Q: What does LC-ωPBE-D3(BJ)/SMD//B3LYP-D4 give for the process CH3C(O)OOH + GeF(SiH3)3 → CH3COOH + GeF(SiH3)2(OSiH3) in the aqueous phase (in pure water, 1 M undissociated molecules, continuum solvation only) (remark: checked against only a few measurements)?
A: The Gibbs energy of reaction at 25 °C is -435.9 kJ/mol.

Q: What does ωB97M-V/SMD//B3LYP-D4 give for the process HF + Ge(SiH3)2(OSiH3)2 → GeF(SiH3)(OSiH3)2 + SiH4 in the aqueous phase (in pure water, 1 M undissociated molecules, continuum solvation only) (remark: checked against only a few measurements; the continuum hydrates HF too weakly)?
A: The Gibbs energy of reaction at 25 °C is -68.5 kJ/mol and the electronic energy of reaction is -58.6 kJ/mol.

Task: estimate the PBE0-D3(BJ)/SMD//B3LYP-D4 result for the aqueous reaction between Si(OH)2(CH3)(OSi(OH)3) and H2O yielding Si(OH)3(CH3) plus Si(OH)4 (in pure water, 1 M undissociated molecules, continuum solvation only) (remark: checked against only a few measurements).
Answer: Gibbs energy of reaction at 25 °C 4.9 kJ/mol

Task: estimate the ωB97M-V/SMD//B3LYP-D4 result for the aqueous reaction H2SO4 + Sn(OH)2(CH3)(OSn(OH)2(CH3)) → Sn(OH)3(CH3) + Sn(OH)2(CH3)(OS(O)2(OH)) (in pure water, 1 M undissociated molecules, continuum solvation only) (remark: checked against only a few measurements).
Answer: Gibbs energy of reaction at 25 °C -43.4 kJ/mol and electronic energy of reaction -30.3 kJ/mol

Q: What does ωB97M-V/C-PCM//B3LYP-D4 give for the process H2O2 + Si(SiH3)3(SiH2OH) → H2O + Si(SiH3)3(OSiH2OH) in the aqueous phase (in pure water, 1 M undissociated molecules, continuum solvation only) (remark: checked against only a few measurements)?
A: The Gibbs energy of reaction at 25 °C is -500.2 kJ/mol.

Q: What does r2SCAN-D4/SMD//B3LYP-D4 give for the process NH3 + Si(OH)3(SiH3) → Si(OH)3(NH2) + SiH4 in the aqueous phase (in pure water, 1 M undissociated molecules, continuum solvation only) (remark: checked against only a few measurements)?
A: The Gibbs energy of reaction at 25 °C is -77.2 kJ/mol.

Q: What does LC-ωPBE-D3(BJ)/SMD//B3LYP-D4 give for the process H2O2 + GeH(OH)2(GeH3) → H2O + GeH(OH)2(OGeH3) in the aqueous phase (in pure water, 1 M undissociated molecules, continuum solvation only) (remark: checked against only a few measurements)?
A: The Gibbs energy of reaction at 25 °C is -372.7 kJ/mol.

Q: What does DLPNO-CCSD(T)/CBS//B3LYP-D4 plus ωB97M-V/SMD solvation give for the process Nb(O)(OH)2(ONb(O)(OH)2) + H2O → Nb(O)(OH)3 + Nb(O)(OH)3 under aqueous conditions (in pure water, 1 M undissociated molecules, continuum solvation only) (remark: checked against only a few measurements)?
A: The Gibbs energy of reaction at 25 °C is 16.7 kJ/mol.

Task: estimate the ωB97M-V/C-PCM//B3LYP-D4 result for the reaction CH3COOH + Si(OH)4 → Si(OH)3(OC(O)(CH3)) + H2O in aqueous solution (in pure water, 1 M undissociated molecules, continuum solvation only) (remark: checked against only a few measurements).
Answer: Gibbs energy of reaction at 25 °C 23.3 kJ/mol

Q: What does PBE0-D3(BJ)/SMD//B3LYP-D4 give for the reaction H2O + Ti(OH)3(OHf(OH)3) → Hf(OH)4 + Ti(OH)4 in aqueous solution (in pure water, 1 M undissociated molecules, continuum solvation only) (remark: checked against only a few measurements)?
A: The Gibbs energy of reaction at 25 °C is 16.0 kJ/mol.

Q: What does LC-ωPBE-D3(BJ)/SMD//B3LYP-D4 give for the conversion of Ga(OH)2(OGaF(OH)(H2O))(H2O) into GaF2(OH)(H2O) and Ga(OH)3(H2O) by reaction with HF in water (in pure water, 1 M undissociated molecules, continuum solvation only) (remark: checked against only a few measurements; the continuum hydrates HF too weakly)?
A: The Gibbs energy of reaction at 25 °C is 2.4 kJ/mol.

Task: estimate the PBE0-D3(BJ)/SMD//B3LYP-D4 result for the reaction HCl + Sn(OH)3(OIn(OH)2(H2O)) → InCl(OH)2(H2O) + Sn(OH)4 in aqueous solution (in pure water, 1 M undissociated molecules, continuum solvation only) (remark: checked against only a few measurements).
Answer: Gibbs energy of reaction at 25 °C -92.1 kJ/mol

Q: What does ωB97M-V/SMD//B3LYP-D4 give for the process CH3C(O)OOH + Ge(OH)(GeH3)(SiH3)2 → CH3COOH + Ge(OH)(SiH3)2(OGeH3) in the aqueous phase (in pure water, 1 M undissociated molecules, continuum solvation only) (remark: checked against only a few measurements)?
A: The Gibbs energy of reaction at 25 °C is -363.6 kJ/mol and the electronic energy of reaction is -368.8 kJ/mol.

Task: estimate the r2SCAN-D4/SMD//B3LYP-D4 result for the aqueous reaction H3PO4 + Ga(OH)2(OGaF(OH)(H2O))(H2O) → P(O)(OH)2(OGaF(OH)(H2O)) + Ga(OH)3(H2O) (undissociated molecules at 1 mol/L in pure water, no explicit solvent) (remark: checked against only a few measurements).
Answer: Gibbs energy of reaction at 25 °C 5.2 kJ/mol

Task: estimate the r2SCAN-D4/SMD//B3LYP-D4 result for the reaction HF + Hf(OH)3(NHHf(OH)3) → Hf(OH)3(NH2) + HfF(OH)3 in aqueous solution (in pure water, 1 M undissociated molecules, continuum solvation only) (remark: checked against only a few measurements; the continuum hydrates HF too weakly).
Answer: Gibbs energy of reaction at 25 °C -116.8 kJ/mol

Q: What does ωB97M-V/SMD//B3LYP-D4 give for the process Cl2 + Ge(OH)2(GeH3)2 → GeH3Cl + GeCl(OH)2(GeH3) in the aqueous phase (in pure water, 1 M undissociated molecules, continuum solvation only) (remark: checked against only a few measurements)?
A: The Gibbs energy of reaction at 25 °C is -321.3 kJ/mol and the electronic energy of reaction is -322.0 kJ/mol.